Computed values

Q: What does DD-r2SCAN give for a Cd_Sn center in cassiterite (tin dioxide) (net magnetization 2 μB (q = 0), 1 μB (q = -1)) (remark: such values missed their lab check)?
A: The Franck–Condon shift dFC in charge state 0, from the geometry of charge state -1 is 0.61 eV, the Huang–Rhys S of the final charge state 0 after a vertical transition at the geometry of charge state -1 is 12, the effective vibrational quantum ħΩ at charge 0 along the generalized coordinate Q between charge states 0 and -1 is 39 meV, the Franck–Condon shift dFC in charge state -1, from the geometry of charge state 0 is 0.64 eV, the Huang–Rhys S of the final charge state -1 after a vertical transition at the geometry of charge state 0 is 12 and the effective vibrational quantum ħΩ at charge -1 along the generalized coordinate Q between charge states 0 and -1 is 42 meV.

Task: estimate the B2GP-PLYP-D3(BJ)//ωB97X-D3(BJ) result for gaseous MnCp(CO)(NH3) (name: ammine(carbonyl)(cyclopentadienyl)manganese) (remark: not checked against measurements; spin-contaminated).
Answer: negative-ion vertical detachment energy (ion made up of loosely held fragments) 0.99 eV

Task: estimate the one-shot HSE06 on r2SCAN+rVV10 orbitals and geometries result for a freestanding anatase (I41/amd) TiO2 (101) slab with 6 cation layers (2×1 cell, bare, 2 Nd and 1 V_O per 39 Å² cell with Nd substituted for Ti, dopants in the outermost cation layer) (remark: not checked against measurements; one-shot gaps come out too wide in this compound; the k-mesh can miss a band edge; 4f levels left out).
Answer: electron affinity (EA) at the face closest to the dopants 2.44 eV, electron affinity χ on the far side of the film 4.20 eV and calculated bandgap energy (counting any surface states) 4.19 eV

Task: estimate the ωB97X-D3(BJ) result for the transition state of the gas-phase protolysis Pt(CH3)(cod)F + HF → Pt(cod)F2 + CH4 (singlet path; cod: 1,5-cyclooctadiene).
Answer: magnitude of the imaginary vibrational frequency 990 cm-1 and total Hirshfeld charge of the reactant 1 fragment 0.32 e

Task: estimate the HSE06 at r2SCAN's lattice result for Al on Ga's site next to a vacancy of Ga in InGaZnO4 (space group P2/m) (Ga and Zn ordered in rows, charge -3, C1 symmetry).
Answer: mean separation of the defect's aluminum atom from 2 neighbouring oxygen atoms 1.773 angstrom

Q: What does DFT-HSE06 give for an Ag_Si center in HfSiO4 (hafnium silicate) (space group I4_1/amd) (μi = μi(pure element) for every species) (remark: not checked against measurements)?
A: The defect formation energy at mid-gap is 11.20 eV, the most stable charge state with the Fermi level at midgap is -2 e, the formation energy (charge +1, Fermi level at VBM) is 11.95 eV, the formation energy (charge -1, Fermi level at VBM) is 15.39 eV, the formation energy (charge -2, Fermi level at VBM) is 18.45 eV and the formation energy (charge -3, Fermi level at VBM) is 22.75 eV.

Q: What does RPBE + transition-state theory with a kT/h prefactor give for an O vacancy near the interface of SiO2 on GaN(1-100) (0.7 Å into the amorphous SiO2 from interface 1, total charge 0, reaction: the O vacancy + H2 → 2 H on its cations) (remark: one path at one site in one model; an end point may not be fully relaxed; more than one step, with one saddle converged; not checked against measurements)?
A: The log10(k_forward [s⁻¹]), ZPE included, at 125 °C is -7.5 and the log10(k_forward [s⁻¹]), ZPE included, at 400 °C is 1.0.

Task: estimate the HSE06-D3(BJ)//r2SCAN+rVV10 result for the etch step (*Ge)(*GeF)GeF2 + HF(g) → (*GeF)GeF3 + *GeH (HF breaking the Ge-Ge back bond; once the site has reacted with 1 F2) on Ge(110) surface with each topmost Ge atom bonded to one F atom (lateral cell size: 1.36 nm²) (remark: its k-points omit Γ, so the gap may be too wide).
Answer: calculated energy gap Eg of the thin slab with its surface states prior to the reaction 2.38 eV, slab valence band maximum (VBM) including surface states, relative to vacuum, before reaction -7.91 eV, lowest unoccupied level of the slab relative to the vacuum level before reaction -5.54 eV and calculated bandgap of the thin slab with surface states in the adsorbed-product configuration 2.35 eV

Q: What does PBE0-D3(BJ)/SMD//B3LYP-D4 give for the aqueous oxidation of the Si-C bond in Si(OH)2F-CH2SiH3, a cluster model of SiC or SiCO, by the HO2⁻ anion (stepwise oxidation mechanism, 3 additional explicit waters, etchant concentration 1 mol/L) (remark: this method missed its lab check)?
A: The G_rel of the reactant complex (RC) at 25 °C, with the infinitely separated reactants set to zero is -21.2 kJ/mol, the activation free energy from the separated reactants to the first transition state (Si–O bond formation) at 25 °C is 17.5 kJ/mol, the ΔG(INT) vs. separated reactants (adduct, 25 °C) is -2.9 kJ/mol, the relative free energy of the second TS (reference: separated reactants), C–O bond forming as the Si–C and O–O bonds break, with transfer of H, 25 °C is 92.6 kJ/mol and the product-complex free energy at 25 °C, referenced to the free reactants is -319.7 kJ/mol.

Task: estimate the rev-vdW-DF2 result for the band of the O-H stretch of hydrogen-bonded OH bonded to Hf and Si (one mode per cell) at the reacting site after the step O-HfCl3* + H2O2 → O-HfCl2(OOH)* + HCl (earlier: HfCl4 binds at O-H and loses Cl as HCl) on OH-terminated α-cristobalite SiO2(101) with 4.9 single Si-OH groups per nm² (slab model with a cell area of 1.6 nm²) (remark: such values missed their lab check in r2SCAN+rVV10; the product may have lower forms).
Answer: wave number (harmonic) 3316 cm-1

Q: What does TASK give for interstitial-type B defect near the boundary of non-crystalline Al2O3 on non-crystalline InGa3Zn2O8 (1.4 Å into the amorphous InGa3Zn2O8 from interface 2, bonded to 4 O at charge +3, bonded to 1 Ga + 2 O at charge +1) (remark: one site in one model; a metastable level in HSE06; the glass itself may hold the carrier; includes a wider rearrangement of the stack; the defect moves or rebonds away from this site; the same calculation in HSE06 missed its lab check)?
A: The ε(+2/+1) − E_VBM, a-InGa3Zn2O8 is 0.61 eV.

Q: What does rev-vdW-DF2 give for atomic O coadsorbed with 3.7 preadsorbed CHC per nm² on Rh(211) (periodic surface cell of 1.07 square nanometres)?
A: The net Bader charge of the adsorbate is -0.76 e, the adsorbate-induced work function change is 0.10 eV and the highest harmonic vibrational frequency of the adsorbate is 457 cm-1.